formula  case  theory  remark  result
amorphous indium-gallium oxide (1:1 In:Ga)  Ga atom (bonded to 4 O; 2.98 Å from the defect) at interstitial H (charge +1; as a hydroxyl; nearest metals Ga at 2.4 Å, In at 2.7 Å, Ga at 3.0 Å, Ga at 3.0 Å and In at 3.1 Å)  HSE06 on r2SCAN geometries  such values missed their lab check; a learned potential made the glass  nuclear quadrupole coupling constant C_Q of ⁷¹Ga 23.6 MHz
amorphous In-Ga-Zn oxide (In:Ga:Zn = 2:2:1)  Ga atom (bonded to 4 O at 1.82 to 1.89 Å), defect-free, quenched sample 3  LAK on r2SCAN geometries  such values missed their lab check; a learned potential made the glass  nuclear quadrupole coupling constant C_Q of ⁷¹Ga 11.8 MHz
InGaZnO4 with an amorphous structure  Ga atom (bonded to 5 O; 3.96 Å from the defect) at interstitial H (charge +1; as a hydroxyl; nearest metals In at 2.5 Å, Ga at 2.6 Å, Ga at 2.7 Å, Zn at 2.7 Å and In at 3.0 Å)  HSE06 on r2SCAN geometries  such values missed their lab check; a learned potential made the glass  nuclear quadrupole coupling constant C_Q of ⁷¹Ga -11.1 MHz
Ga2O3 with an amorphous structure  Ga atom (bonded to 5 O; 3.53 Å from the defect) at an O vacancy (charge +2; the missing O was bonded to 3 Ga; nearest metals Ga at 2.4 Å, Ga at 2.4 Å, Ga at 3.0 Å, Ga at 3.2 Å and Ga at 3.5 Å)  r²SCAN  such values missed their lab check; a learned potential made the glass; includes a lasting rearrangement of the glass  nuclear quadrupole coupling constant C_Q of ⁷¹Ga -21.0 MHz; electric field gradient asymmetry parameter 0.81
amorphous Ga-Zn oxide (Ga:Zn = 5:1)  Ga atom (bonded to 5 O; 3.84 Å from the defect) at interstitial H (charge +1; as a hydroxyl; nearest metals Ga at 2.5 Å, Ga at 2.5 Å, Zn at 2.5 Å, Zn at 2.5 Å and Ga at 2.6 Å)  LAK on r2SCAN geometries  such values missed their lab check; a learned potential made the glass; includes a lasting rearrangement of the glass  nuclear quadrupole coupling constant C_Q of ⁷¹Ga 20.4 MHz
non-crystalline In–Ga–Zn oxide with [In]:[Ga]:[Zn] = 2:3:1  Ga atom (bonded to 4 O at 1.82 to 1.90 Å) (the lower in coupling of 2 such), defect-free, quenched sample 1  r²SCAN  such values missed their lab check; a learned potential made the glass  nuclear quadrupole coupling constant C_Q of ⁷¹Ga 11.5 MHz; electric field gradient asymmetry parameter 0.54
non-crystalline In–Ga–Zn oxide with [In]:[Ga]:[Zn] = 1:1:2  Ga atom (bonded to 5 O at 1.85 to 2.14 Å), defect-free, quenched sample 5  LAK on r2SCAN geometries  such values missed their lab check; a learned potential made the glass  nuclear quadrupole coupling constant C_Q of ⁷¹Ga -20.1 MHz
non-crystalline In–Ga–Zn oxide with [In]:[Ga]:[Zn] = 3:2:1  Ga atom (bonded to 5 O; to 6 O without the defect; 2.05 Å from the defect) at an O vacancy holding one H (charge +1; as H on metal; the missing O was bonded to 3 In and 1 Ga; nearest metals Ga at 2.1 Å, In at 2.2 Å, In at 2.3 Å, In at 2.6 Å and Zn at 3.6 Å)  LAK on r2SCAN geometries  such values missed their lab check; a learned potential made the glass  nuclear quadrupole coupling constant C_Q of ⁷¹Ga 11.3 MHz
amorphous In-Ga-Zn oxide (In:Ga:Zn = 1:4:1)  Ga atom (bonded to 4 O at 1.83 to 1.88 Å), defect-free, quenched sample 1  HSE06 on r2SCAN geometries  such values missed their lab check; a learned potential made the glass  nuclear quadrupole coupling constant C_Q of ⁷¹Ga 14.3 MHz
non-crystalline In–Ga–Zn oxide with [In]:[Ga]:[Zn] = 2:1:1  Ga atom (bonded to 4 O; 2.41 Å from the defect) at interstitial H (charge +1; as a hydroxyl; nearest metals Ga at 2.4 Å, In at 2.5 Å, Zn at 2.6 Å, In at 2.6 Å and Zn at 3.0 Å)  HSE06 on r2SCAN geometries  such values missed their lab check; a learned potential made the glass  nuclear quadrupole coupling constant C_Q of ⁷¹Ga 11.1 MHz
non-crystalline In–Ga–Zn oxide with [In]:[Ga]:[Zn] = 3:1:2  Ga atom (bonded to 4 O; 2.33 Å from the defect) at interstitial H (charge -1; as a hydroxyl; nearest metals Ga at 2.3 Å, In at 2.7 Å, In at 2.7 Å, Zn at 3.1 Å and In at 3.2 Å)  LAK on r2SCAN geometries  such values missed their lab check; a learned potential made the glass; metals trap two of the electrons, and in HSE06 such forms are almost never as stable as charge +1; includes a lasting rearrangement of the glass  nuclear quadrupole coupling constant C_Q of ⁷¹Ga 16.8 MHz
non-crystalline In–Ga–Zn oxide with [In]:[Ga]:[Zn] = 1:3:2  Ga atom (with a share of the trapped electrons; neighbours O at 1.98, 1.99 and 2.02 Å; nearest metal Zn at 2.50 Å; 1.62 Å from the defect) at an O vacancy holding one H (charge -1; as H on metal; the missing O was bonded to 1 In, 1 Ga and 2 Zn; nearest metals Zn at 1.4 Å, Ga at 1.6 Å, Zn at 2.3 Å, In at 2.4 Å and Ga at 3.4 Å)  HSE06 on r2SCAN geometries  such values missed their lab check; a learned potential made the glass; it may ionize in a larger cell; metals trap two of the electrons, and in HSE06 such forms are almost never as stable as charge +1  nuclear quadrupole coupling constant C_Q of ⁷¹Ga -28.4 MHz; electric field gradient asymmetry parameter 0.63
non-crystalline In–Ga–Zn oxide with [In]:[Ga]:[Zn] = 1:2:1  Ga atom (bonded to 4 O; 3.42 Å from the defect) at an O vacancy holding one H (charge +1; as H on metal; the missing O was bonded to 3 In and 1 Ga; nearest metals In at 1.9 Å, In at 2.5 Å, In at 2.6 Å, Ga at 2.7 Å and Zn at 3.0 Å)  r²SCAN  such values missed their lab check; a learned potential made the glass; includes a lasting rearrangement of the glass; the sign means little, as η is near 1  nuclear quadrupole coupling constant C_Q of ⁷¹Ga -11.8 MHz; electric field gradient asymmetry parameter 0.99
non-crystalline In–Ga–Zn oxide with [In]:[Ga]:[Zn] = 1:3:6  Ga atom (bonded to 4 O at 1.85 to 1.88 Å), defect-free, quenched sample 3  LAK on r2SCAN geometries  such values missed their lab check; a learned potential made the glass  nuclear quadrupole coupling constant C_Q of ⁷¹Ga 17.8 MHz
amorphous gallium-zinc oxide (2:1 Ga:Zn)  Ga atom (bonded to 4 O; 2.39 Å from the defect) at an O vacancy holding one H (charge -1; as H on metal; the missing O was bonded to 3 Ga; nearest metals Ga at 1.8 Å, Ga at 2.4 Å, Ga at 2.5 Å, Ga at 2.6 Å and Zn at 3.0 Å)  LAK on r2SCAN geometries  such values missed their lab check; a learned potential made the glass; metals trap two of the electrons, and in HSE06 such forms are almost never as stable as charge +1; the sign means little, as η is near 1  nuclear quadrupole coupling constant C_Q of ⁷¹Ga 11.5 MHz
amorphous gallium-zinc oxide (1:1 Ga:Zn)  Ga atom (bonded to 4 O; 3.88 Å from the defect) at interstitial H (charge -1; as H on metal; nearest metals Zn at 1.7 Å, Zn at 1.9 Å, Zn at 2.3 Å, Zn at 2.8 Å and Zn at 3.0 Å)  r²SCAN  such values missed their lab check; a learned potential made the glass; usually not the lowest form at this charge; includes a lasting rearrangement of the glass  nuclear quadrupole coupling constant C_Q of ⁷¹Ga -19.1 MHz; electric field gradient asymmetry parameter 0.85
amorphous indium-gallium oxide (3:1 In:Ga)  Ga atom (bonded to 4 O at 1.86 to 1.97 Å), defect-free, quenched sample 2  LAK on r2SCAN geometries  such values missed their lab check; a learned potential made the glass; the sign means little, as η is near 1  nuclear quadrupole coupling constant C_Q of ⁷¹Ga 30.2 MHz